Computed values

Formula	System	Theory	Remark	Result
bond scission of adsorbed SiH3OCH(CH3)2 that gives CH3CH(CH3)O* and SiH3* on Si-terminated C54-type TiSi2(111)	-	harmonic transition-state theory on RPBE//rev-vdW-DF2	a lower path, on which other bonds change too, may exist; the barrier may be too low, as DFT didn't follow the whole path; DFT didn't follow the whole path	log10 of the backward rate constant in s⁻¹ (300 °C, per site at unit coverages) 1.6; log10 of the reaction probability per collision from the gas (300 °C) -17.7
Ru(0001) surface reaction between an adsorbed hfac ligand and H2O* that produces H(hfac)* and OH*	Hhfac: hexafluoroacetylacetone (enol), hfac: hexafluoroacetylacetonate	harmonic transition-state theory on optB88-vdW//rev-vdW-DF2	the same calculation in rev-vdW-DF2 missed its lab check on barriers	log10 of the backward rate constant in s⁻¹ (300 °C, per site at unit coverages) 12.3
breakdown of Mo(CO)(NO) already adsorbed on molybdenum (321) into Mo(NO)* and CO*	-	harmonic transition-state theory on rev-vdW-DF2	this method missed its lab check on barriers; a ligand is bound by another atom than usual; a lower path, on which other bonds change too, may exist	log10 of the backward rate constant in s⁻¹ (300 °C, per site at unit coverages) 8.7